tetragonal Sr2SeO (#123) by DFT (LDA) (remark: doubtful: it includes the strain energy of another functional's geometry) => mixing energy relative to SrO and SrSe in the Fm-3m structure 377.4 meV/atom
cubic Sr4Se3O (#221) by WC (remark: doubtful: the cell and its end members may not have kept one structure) => mixing energy relative to SrO and SrSe in the Fm-3m structure 225.3 meV/atom